Calculations on cubic AuNb₇ (Im3̄m) with LDA yield an enthalpy of mixing ΔH_mix with respect to pure Im3̄m niobium and Im3̄m gold of -71.45 meV/atom, a ν (Hill average) of 0.336, a speed of sound (longitudinal, polycrystalline) of 5.404 km s⁻¹, a S-wave velocity of the polycrystalline material of 2.686 km s⁻¹ and an elastic Debye temperature θD of 349.8 K.